DFT results

Formula, Space group, System, Theory, Result
antifluorite K2Se, Fm-3m, +3% biaxial strain in the (001) plane, SevenNet-0 (machine-learned potential), "strain energy per atom 6.749 meV/atom; average in-plane normal stress (+ tensile, − compressive) 0.917 GPa"
Al2PBi, P3m1, +0.8% biaxial strain in the (11-20) plane, PBEsol, "strain energy per atom 1.200 meV/atom; average in-plane normal stress (+ tensile, − compressive) 0.906 GPa"
MgCdZnO3, P-3m1, "+2% biaxial strain in the (11-20) plane, other dimensions held", HSE06, calculated bandgap 2.35 eV
Zn4SSe2Te, Pmm2, +2% uniaxial strain along [100], PBE, calculated bandgap 1.09 eV